First-principles data

Calculations on a (111) slab of La₂Pt₂O₇ (Fd3̄m) with r2SCAN (remark: may be polar) yield a specific surface energy of 1.31 J/m^2.
With r2SCAN+D4, we obtain for PrTeSe2 (Cmcm) an atomic volume of 27.3 Å³/atom.
Calculations on a neutral missing Ag atom in Ag₂ZnGeTe₄ (I4̄) with r2SCAN+rVV10 yield a vacancy-induced Δμ_tot of 0.00 μB.
With HSE06, we obtain for Ca₂AlO₃Br (P4/nmm) a computed VBM–CBM gap of 5.66 eV.
Calculations on a (001) slab of BaCdS₂ (Pnma) with band alignment (HSE06, as a correction to r2SCAN+rVV10) (remark: about 1.6 eV less on a face of like energy) yield a HSE06 driving force for water oxidation at pH 7 of 1.20 eV.
Calculations on Zn2SnSe4 (I-4) with HSE06 yield a computed lowest direct bandgap of 1.76 eV and a bandgap calculated with spin–orbit coupling (SOC) of 1.62 eV.
With r2SCAN, we obtain for a (110) slab of CsCl-type ThBi an electron work function of 3.58 eV.
With r2SCAN+rVV10, we obtain for ZrCoSi (Pnma) a computed VBM–CBM gap of 0.00 eV.
Calculations on LiBiSi₂O₆ (C2/c) with r2SCAN yield a formation energy of -2.47 eV/atom.
With r2SCAN, we obtain for the (100) surface of Mo3Fe3C (Fd-3m) an electron work function of 3.89 eV.
With r2SCAN, we obtain for AuHgZn₂As₂Br₂ (Pmma) an atomic volume of 27.8 Å³/atom.
Calculations on Ga-site Cr in Ga₂Te₃ (Cc) with the study of a defect (r2SCAN+rVV10, against HSE06's band edges) yield a ΔH_f of the defect at E_F = E_VBM + E_g/2 in its most favorable growth limit of 0.94 eV and a defect formation energy at mid-gap on the lowest-energy site under the most favorable growth conditions of 0.94 eV.
With r2SCAN, we obtain for OsPt₈Ga₇Sn₈ (F4̄3m) a calculated density of 11.12 g/cc, a signed distance to the hull of all other phases (positive above) of 97 meV/atom, an E_coh of 4.58 eV/atom and an electronic density of states at the Fermi level N(E_F) of 0.34 per eV per atom.
Calculations on ZrTaN₃ (Ibca) with r2SCAN yield a net magnetization of 0.00 μB per atom.
With RPBE, we obtain for the (110) surface of Ti4ZnBi2 (I4/mcm) a DFT (RPBE) adsorption energy for H* of -0.88 eV.
Calculations on Zr₈TiNb₇C₁₆ (P1̄) with r2SCAN yield a bulk modulus of 268 GPa.
With DD-r2SCANH with spin-orbit coupling, we obtain for Te3SeO8 (P-1) a computed VBM–CBM gap of 4.59 eV.
With r2SCAN, we obtain for Li₂SmAu₃ (P6₃/mmc) an atomic volume of 18.8 Å³/atom.
With r2SCAN+U, we obtain for Y₂₄Cu₇NiO₄₈ (P1̄) a formation energy of -3.13 eV/atom.
With r2SCAN, we obtain for a neutral O vacancy in NiTaO4 (I41md) a vacancy-induced Δμ_tot of 2 μB.
Calculations on Cd₄Te₆O₁₃Cl₆ (P1̄) with G0W0 from r2SCAN (with r2SCAN's spin-orbit coupling added) yield a computed G0W0+SOC direct band gap of 5.22 eV and a computed G₀W₀+SOC gap difference E_g(direct) − E_g(fundamental) of 0.07 eV.
With r2SCAN, from the Fermi surface, we obtain for BaZn₂Al₅ (Immm) an average Drude plasma frequency of 4.52 eV.
With r2SCANh, we obtain for La₇CrTi₈Sb₈O₄₈ (P312) (remark: the magnetic order is undecided) a site magnetic moment (max.) of 2.68 μB and a net magnetization of 0.04 T.
With r2SCAN, we obtain for La₂Mn₃FeSi₄ (P4̄m2) a G of 73 GPa and a modulus of elasticity of 174 GPa.
Calculations on ErAgTe₂ (P4̄2₁m) with derived from HSE06, and from the study of doping limits (r2SCAN, against HSE06's band edges) yield a separation of the n-type and p-type Fermi-level pinning energies of 1.06 eV.
Calculations on the (111) surface of Cu7Ge (Fm-3m) with RPBE yield a RPBE molecular adsorption energy of O₂ of -0.44 eV.
Calculations on a (201) slab of Fe₈Ni (C2/m) with r2SCAN yield a specific surface energy of 2.64 J/m^2.
With r2SCAN+rVV10, we obtain for Suzuki-type Li₆MgBr₈ (Fm3̄m) a net magnetization of 0.00 μB per atom.
Calculations on SrScF₅ (C2/c) with r2SCAN yield a formation energy of -4.26 eV/atom.
Calculations on a (110) slab of Fe₂Ni₃ (C2/m) with r2SCAN yield an electron work function of 4.03 eV.
With HSE06, we obtain for ScSb₃Te₆ (R3̄m) a computed lowest direct bandgap of 1.10 eV.
Calculations on an Ag interstitial in alumotantite (AlTaO₄) with the study of a defect (r2SCAN, against HSE06's band edges, with one trapped carrier's self-interaction removed) yield a ΔH_f of the defect at E_F = E_VBM + E_g/2 in its most favorable growth limit of 5.51 eV and a formation energy of interstitial Ag at mid-gap, referenced to elemental Ag of 5.51 eV.